the second transition state in the aqueous cleavage of the Si-N bond of Si(NH2)2(OH)-NH2 (a cluster model of silicon nitride) by F⁻ (3 further explicit waters, etchant at 1 mol/L, associative path; at this point: H transfer) was studied in ωB97M-V/SMD//B3LYP-D4, where its Si-N Wiberg bond order (bond to the leaving group) equals 0.54, its net atomic charge of the silicon centre from intrinsic atomic orbitals equals 1.79 e and its IAO partial charge of the leaving nitrogen atom equals -0.91 e.

The C interstitial in Al₂Lu in Fd-3m was studied in RPBE + defect scattering theory (remark: not checked against measurements), where its specific residual resistivity (dilute limit) equals 22.2 μΩ cm per at.%.

Within harmonic transition-state theory on RPBE//rev-vdW-DF2, SiCl₂I₂* → SiClI₂* + Cl* on the Si-terminated C54-TiSi₂(111) surface (remark: the reactant is unbound in this method, so this means little) is found to have a log10 k_fwd (s⁻¹) at 200 °C of 3.3, a log10 k_fwd (s⁻¹) at 300 °C of 4.9 and a log10 k_fwd (s⁻¹) at 400 °C of 6.1.

Within RPBE//PBE0-D3(BJ), the gas-phase reaction Al(N(CH3)2)2(CH3O) → AlH(N(CH3)2)2 + HCHO (remark: the same calculation in ωB97M-V missed its lab check on main-group barriers) is found to have an enthalpy of activation at 298 K for a single step of 186.5 kJ mol⁻¹.